Simulation summary

[r2SCAN ΔSCF on HSE06 geometries] SiO2 on Si(001), Si atom (bonded to 1 H at 1.50 Å, 1 O at 1.73 Å and 3 Si at 2.35 to 2.53 Å; bonded to the added H; 0.6 Å into the Si from the interface) at a regular Si-Si bond with added H (charge -1; 0.3 Å into the amorphous SiO2 from the interface) in a stack (remark: atoms' shifts narrowly missed their lab check; one small model of the interface; the passivant doesn't stay bonded at the defect; the frozen core made Si's shifts 12% too large in test molecules): Si 2p core-level shift relative to the mean binding energy inside defect-free Si = -0.05 eV
[HSE06 ΔSCF] interface model of monoclinic HfO2(001) on a-SiO2, Si atom (bonded to 3 O at 1.60 to 1.66 Å and 1 Si at 2.38 Å; 1.4 Å from the defect's centre; 1.4 Å into the amorphous SiO2 from the interface) at an O vacancy (charge 0; 1.9 Å into the amorphous SiO2 from the interface) in a stack (remark: atoms' shifts narrowly missed their lab check; one small model of the interface; the frozen core made Si's shifts 12% too large in test molecules): Si 2p CLS vs. the same atom with the defect absent = -0.53 eV
[HSE06 ΔSCF] SiO2/4H-SiC(1-100) stack, Si atom (bonded to 1 H at 1.47 Å, 1 O at 1.78 Å and 2 C at 1.85 Å; 0.7 Å from the defect's centre; 0.1 Å into the 4H-SiC from the interface) at a Si dangling bond (backed by three C) with added H (charge +1; spin moment 1 μB; 0.5 Å into the amorphous SiO2 from the interface) in a stack (remark: atoms' shifts narrowly missed their lab check; one small model of the interface; the mean of any spin-split line; the defect has rebonded away from its first site; the frozen core made Si's shifts 12% too large in test molecules): Si 2p XPS chemical shift from the mean binding energy in the defect-free 4H-SiC interior = 1.69 eV
[r2SCAN ΔSCF on HSE06 geometries] Si4O5N2/Si(001) stack, Si atom (bonded to 2 O at 1.65 to 1.68 Å, 1 N at 1.79 Å and 1 Si at 2.43 Å; 2.1 Å from the defect's centre; 1.5 Å into the amorphous Si4O5N2 from the interface) at an O vacancy with added H (charge +1; 0.1 Å into the Si from the interface) in a stack (remark: atoms' shifts narrowly missed their lab check; one small model of the interface; the frozen core made Si's shifts 12% too large in test molecules; includes this model's interface dipole): Si 2p core-level shift relative to the mean binding energy inside defect-free Si = 3.64 eV
[PBEsol ΔSCF on r2SCAN geometries] diamond cubic Si (Fd-3m), Te on Si's site next to Zn on Si's site, charge 0, atom: Si with 3 Si at 2.34 to 2.36 Å and 1 Te at 2.59 Å, 2.6 Å from the defect (remark: such values missed their lab check; one k-point can split like atoms by about 0.3 eV; the frozen core may make Si's shifts 10 to 20% too large): change in silicon 2p binding energy from its perfect-crystal value = 0.55 eV
[HSE06 ΔSCF] slab of GaN with Si3N4-covered polar faces, Si atom (bonded to 4 N at 1.71 to 1.78 Å; 3.4 Å from the defect's centre; 3.2 Å into the amorphous Si3N4 from the interface at the N face (000-1) of GaN) at an N vacancy (charge +3; 4.0 Å into the amorphous Si3N4 from the interface at the N face (000-1) of GaN) in a stack (remark: atoms' shifts narrowly missed their lab check; one small model of the interface; the frozen core made Si's shifts 12% too large in test molecules): Si 2p CLS vs. the same atom with the defect absent = 1.75 eV
[PBEsol ΔSCF on HSE06 geometries] SiO2/Si0.75Ge0.25(001) strained to Si, Si atom (bonded to 3 O at 1.62 to 1.65 Å and 1 Si at 2.56 Å; 1.3 Å from the defect's centre; 1.7 Å into the amorphous SiO2 from the interface) at an O vacancy (charge 0; 2.2 Å into the amorphous SiO2 from the interface) in a stack (remark: atoms' shifts narrowly missed their lab check; one small model of the interface; the alloy is an ordered stand-in; the frozen core made Si's shifts 12% too large in test molecules): Si 2p CLS vs. the same atom with the defect absent = -0.51 eV, Si 2p ΔBE, initial-state part (with defect minus without, same atom) = -0.02 eV, final-state (screening) contribution to the Si 2p binding energy shift relative to the same atom in the defect-free structure = -0.49 eV
[r2SCAN ΔSCF on HSE06 geometries] HfO2/Si(001) stack, Si atom (bonded to 1 O at 1.66 Å, 1 N at 1.73 Å and 2 Si at 2.33 to 2.37 Å; bonded to the added N; 0.6 Å into the Si from the interface) at a Si dangling bond (backed by two Si and one O) with added NH2 (charge 0; 0.4 Å into the amorphous HfO2 from the interface) in a stack (remark: atoms' shifts narrowly missed their lab check; one small model of the interface; the frozen core made Si's shifts 12% too large in test molecules): Si 2p core-level shift relative to the mean binding energy inside defect-free Si = 1.43 eV
[r2SCAN ΔSCF] 4H-silicon carbide, substitutional vanadium impurity at the silicon site paired with a hydrogen interstitial defect, 4H polytype, charge +2, on the Si site with 4 C at 1.88 to 1.89 Å, atom: Si with 4 C at 1.84 to 1.97 Å and 1 V at 2.52 Å, 2.5 Å from the defect (remark: such values missed their lab check; the frozen core may make Si's shifts 10 to 20% too large): Si 2p binding energy shift with respect to the corresponding site in the pristine bulk = 1.14 eV, Si 2p XPS chemical shift vs. the mean of all silicon sites in the defect-free crystal = 1.15 eV, Si 2p BE shift due to initial-state effects, relative to the same lattice site in the pristine bulk = 1.20 eV, core-hole screening component of the silicon 2p XPS chemical shift vs. the same crystallographic site in the defect-free crystal = -0.06 eV
[r2SCAN ΔSCF on HSE06 geometries] HfO2/SiO2/Si(110), Si atom (bonded to 3 O at 1.63 to 1.73 Å; 1.4 Å from the defect's centre; 0.9 Å into the amorphous SiO2 from the SiO2/HfO2 interface nearest the channel's upper face) at an O vacancy (charge 0; 1.0 Å into the amorphous SiO2 from the SiO2/HfO2 interface nearest the channel's upper face) in a stack (remark: atoms' shifts narrowly missed their lab check; one small model of the interface; the frozen core made Si's shifts 12% too large in test molecules): Si 2p CLS vs. the same atom with the defect absent = -1.33 eV
[r2SCAN ΔSCF on HSE06 geometries] all-amorphous Al2O3-on-SiO2 stack, Si atom (bonded to 4 O at 1.56 to 1.77 Å; 2.6 Å from the defect's centre; 3.9 Å into the amorphous SiO2 from the interface) at an O vacancy (charge +2; 4.8 Å into the amorphous SiO2 from the interface) in a stack (remark: atoms' shifts narrowly missed their lab check; one small model of the interface; atoms move off their sites; the frozen core made Si's shifts 12% too large in test molecules): ΔBE(Si 2p) vs. the interior mean of defect-free amorphous SiO2 = 1.68 eV
[HSE06 ΔSCF] (100)-oriented orthorhombic Hf0.5Zr0.5O2 on amorphous SiO2, Si atom (bonded to 3 O at 1.63 Å and 1 Si at 2.39 Å; 1.4 Å from the defect's centre; 3.3 Å into the amorphous SiO2 from the interface) at an O vacancy (charge 0; 3.0 Å into the amorphous SiO2 from the interface) in a stack (remark: atoms' shifts narrowly missed their lab check; one small model of the interface; the alloy is an ordered stand-in; the frozen core made Si's shifts 12% too large in test molecules): Si 2p CLS vs. the same atom with the defect absent = -0.71 eV
[PBEsol ΔSCF on HSE06 geometries] slab of Al0.25Ga0.75N with Si3N4-covered polar faces, Si atom (bonded to 4 N at 1.66 to 1.87 Å; 1.8 Å from the defect's centre; 2.9 Å into the amorphous Si3N4 from the interface at the N face (000-1) of Al0.25Ga0.75N) at an N vacancy (charge +1; 2.3 Å into the amorphous Si3N4 from the interface at the N face (000-1) of Al0.25Ga0.75N) in a stack (remark: atoms' shifts narrowly missed their lab check; one small model of the interface; includes a wider rearrangement of the stack; a bond of the stack has broken; a lower structure may be missing; the frozen core made Si's shifts 12% too large in test molecules): ΔBE(Si 2p) vs. the interior mean of defect-free amorphous Si3N4 = 0.22 eV, Si 2p ΔBE (initial-state part, ref. mean BE inside a-Si3N4 without the defect) = 0.19 eV, screening contribution to the Si 2p binding-energy shift with respect to the average inside the a-Si3N4 without the defect = 0.03 eV
[HSE06 ΔSCF] pseudomorphic Si0.75Ge0.25 on Si(001), Si atom (bonded to 3 Si at 2.35 Å and 1 Ge at 2.39 Å; 2.4 Å from the defect's centre; 7.6 Å into the Si0.75Ge0.25 from the other interface) at interstitial H (charge -1; 7.8 Å into the Si0.75Ge0.25 from the interface) in a stack (remark: atoms' shifts narrowly missed their lab check; one small model of the interface; the frozen core made Si's shifts 12% too large in test molecules): Si 2p XPS chemical shift relative to the average binding energy inside defect-free Si0.75Ge0.25 = -0.33 eV
[HSE06 ΔSCF on r2SCAN geometries] monoclinic zirconia, substitutional calcium impurity at the zirconium site paired with a substitutional silicon impurity at the zirconium site, charge -2, atom: Si with 4 O at 1.62 to 1.70 Å, part of the defect (remark: such values missed their lab check; the frozen core may make Si's shifts 10 to 20% too large): ΔEB(Si 2p) relative to Si_Zr (q = 0) = -0.72 eV
[PBEsol ΔSCF on r2SCAN geometries] TiN(001)/amorphous SiO2/TiN(001) with an excess of 1.7 O atoms nm⁻², Si atom (bonded to 2 O at 1.63 to 1.71 Å, 1 N at 1.76 Å and 1 Si at 2.56 Å; 1.4 Å from the defect's centre; 2.0 Å into the amorphous SiO2 from the electrode's outer plane) at an O vacancy (2.0 Å into the amorphous SiO2 from the electrode's outer plane) in a stack (remark: atoms' shifts narrowly missed their lab check; one small model of the interface; the shift's zero is unsure by a few tenths of an eV; the frozen core made Si's shifts 12% too large in test molecules): Si 2p CLS vs. the mean BE 3–5.5 Å from the metal in defect-free a-SiO2 = -1.17 eV, initial-state binding-energy shift ΔE_init of Si 2p w.r.t. the site average in pristine a-SiO2 at a distance of 3 to 5.5 Å from the metal = 0.01 eV, final-state relaxation contribution to the Si 2p BE shift relative to the average for atoms 3 to 5.5 Å from the metal in pristine amorphous SiO2 = -1.18 eV